Simulation summary

Formula  Symmetry  Functional  Result
In₃Sc₃Zr₂  P6₃/mcm  r2SCAN meta-GGA  calculated density 5.78 g/cm3; decomposition energy (negative if stable) 67 meV per atom; cohesive energy 4.22 eV atom⁻¹; D(EF) 1.15 per eV per atom
Al₃Ge₂PtSc₃  P6̄2m  r2SCAN meta-GGA  calculated density 5.87 g/cm3; decomposition energy (negative if stable) -31 meV per atom; cohesive energy 4.98 eV atom⁻¹; D(EF) 0.44 per eV per atom
AgAlSe₄Zn₂  I4̄2m  r²SCAN+rVV10  calculated density 5.17 g/cm3; decomposition energy (negative if stable) 10 meV per atom; cohesive energy 3.40 eV atom⁻¹
Mo₃NP₂Zr₃  P6̄2m  r2SCAN meta-GGA  calculated density 7.86 g/cm3; decomposition energy (negative if stable) 391 meV per atom; cohesive energy 5.82 eV atom⁻¹; D(EF) 0.38 per eV per atom
orthorhombic LuNiO₃  -  r2SCAN meta-GGA  calculated density 9.17 g/cm3; decomposition energy (negative if stable) -26 meV per atom; cohesive energy 6.00 eV atom⁻¹
Ir3Ge7  Im-3m  r2SCAN meta-GGA  calculated density 10.93 g/cm3; decomposition energy (negative if stable) 10 meV per atom; cohesive energy 5.08 eV atom⁻¹; D(EF) 0.07 per eV per atom
Bi₃Ca₆O  Cmc2₁  r²SCAN+rVV10  calculated density 4.45 g/cm3; decomposition energy (negative if stable) 160 meV per atom; cohesive energy 3.73 eV atom⁻¹; D(EF) 0.31 per eV per atom
Ba₂O₆SrW  C2/m  r2SCAN meta-GGA  calculated density 6.73 g/cm3; decomposition energy (negative if stable) -37 meV per atom; cohesive energy 6.08 eV atom⁻¹
LiTaTeO6  R3  r²SCAN+rVV10  calculated density 6.80 g/cm3; decomposition energy (negative if stable) -17 meV per atom; cohesive energy 5.42 eV atom⁻¹
SrCa3V4O12  Pm  r²SCAN+U+rVV10  calculated density 4.61 g/cm3; decomposition energy (negative if stable) 15 meV per atom
Bi₃SiTh₄  P2/c  r²SCAN+rVV10  calculated density 10.20 g/cm3; decomposition energy (negative if stable) 5 meV per atom; cohesive energy 5.53 eV atom⁻¹; D(EF) 0.43 per eV per atom
AsCdGaS  R3m  r²SCAN+rVV10  calculated density 5.08 g/cm3; decomposition energy (negative if stable) 11 meV per atom; cohesive energy 3.23 eV atom⁻¹